{"compound": "Na4ZnO3", "space_group": "Cc", "method": "r2SCAN meta-GGA", "magnetic moment [Bohr magnetons per atom]": 0.00}
{"compound": "(111) monoclinic RuP4 surface", "method": "r2SCAN meta-GGA", "E_vac − E_F [eV]": 5.15}
{"compound": "PdAlGe", "space_group": "F-43m", "method": "r2SCAN meta-GGA", "average volume per atom [Å^3/atom]": 17.2}
{"compound": "CuAuWTe4", "space_group": "I222", "method": "r2SCAN meta-GGA", "compression modulus [GPa]": 19}